Calculated properties

## hexagonal SrMnO3 (P6_3/mmc), in the ferromagnetic phase
RPBE results
largest atomic spin magnetic moment: 2.732 μB
observed: SrMnO3 (cubic, Pm-3m): ordered moment 2.6 μB (for Mn, 77 K)

## HfTi3O8 (Cmmm), -1.5% biaxial strain in the (010) plane
DFT-PBEsol results
largest O–ligand distance in the first coordination shell: 2.062 Å
(010) out-of-plane strain: 0.505 %

## monoclinic GeSiO4 (P2_1)
PBE+D3 results
computed lowest direct band-gap energy E_dir: 4.032 eV

## wurtzite GaP (P63mc)
revPBE+D3(BJ) results
compression modulus: 89 GPa
observed: GaP (cubic, F-43m): bulk modulus 89 GPa

## Pt2GeSi (P21/m), +3% biaxial strain in the (010) plane
AM05 results
average DOS within approximately ±0.2 eV of the Fermi level: 0.277 states/eV per atom

## hexagonal InGaO3 (P63/mmc), at 3 GPa
DFT-PBE results
hole conductivity effective mass (directional harmonic mean): 1.528 m₀

## MgSnN2 (R3m), on the lattice of MgGeN2
DFT-PBE results
lowest Γ-point phonon frequency excluding acoustic modes (imaginary reported as negative): 83.76 cm⁻¹

## SrCaZr2O6 (P4/mmm)
MACE-MPA-0 (machine-learned potential) results
mean atomic volume: 14.6 Å³ per atom

## tetragonal Li4Na2HgPb (P4/mmm)
DFT-PBEsol results
heat of formation: -0.24 eV atom⁻¹

## rhombohedral Ru2Co2NiSi10 (R3m)
WC results
average DOS within approximately ±0.4 eV of the Fermi level: 0.340 states/eV per atom

## monoclinic Co3Pd4Ni3 (Cm)
EAM (force field) results
Voigt–Reuss–Hill shear modulus: 44.69 GPa
polycrystalline Young's modulus (Hill): 122.6 GPa
Voigt-Reuss-Hill Poisson ratio ν_VRH: 0.372
polycrystalline longitudinal sound velocity: 4.648 km/s
polycrystalline transverse sound velocity: 2.101 km/s
elastic Debye temperature θD: 301.8 K

## monoclinic Mo5CrN6 (C2/m), biaxial ε∥ = -2%, (001) plane
DFT-PBEsol results
largest Mo–ligand distance in the first coordination shell: 2.177 Å
(001) out-of-plane strain: 1.125 %

## monoclinic Bi4Se3Te3 (Pm), biaxial ε∥ = +1.5%, (001) plane
GFN1-xTB (tight binding) results
mean atomic volume: 27.6 Å³ per atom

## Ca4HfN4 (P-1), +1% biaxial strain in the (100) plane
DFT-r2SCAN results
electron effective mass m*: 0.41 m₀

## monoclinic Sn5Si6 (C2/c), at 2 GPa
DFT-PBEsol results
computed energy band gap: 0.00 eV

## trigonal HfSnC2 (P3m1)
PET-OMat-S (machine-learned potential) results
lowest Γ-point phonon frequency excluding acoustic modes (imaginary reported as negative): 40.97 cm⁻¹